Calculated properties

quartz (O₂Si) in No. 154, Sn_Si-Oᵢ, charge +2, spin 1, about C1 symmetry, nucleus: O with 1 O at 1.22 Å and 1 Si at 1.92 Å, 1.22 Å from the atom with the most spin
functional: DFT-HSE06
net p spin on the atom (in its PAW sphere): 0.573 electrons

monoclinic HfO2 in P21/c, interstitial O next to interstitial O, charge -1, spin 1/2, about C1 symmetry, nucleus: O with 2 O at 2.01 to 2.27 Å and 3 Hf at 2.09 to 2.36 Å, part of the defect and with the most spin
functional: DFT-HSE06
remark: this charge is never the stable one
net p spin on the atom (in its PAW sphere): 0.492 electrons

beta-N₄Si₃, point defect P_Si, charge 0, spin 1/2, about C1 symmetry, nucleus: N with 1 P at 1.67 Å and 2 Si at 1.74 to 1.76 Å, 1.67 Å from the atom with the most spin
functional: DFT-HSE06
remark: this charge is never the stable one
net p spin on the atom (in its PAW sphere): 0.037 electrons

α-Al₂O₃ in No. 167, Ge_Al-V_O, charge -2, spin 1/2, about C1 symmetry, nucleus: O with 3 Al at 1.76 to 1.83 Å, 2.64 Å from the atom with the most spin
functional: DFT-HSE06
net p spin on the atom (in its PAW sphere): 0.037 electrons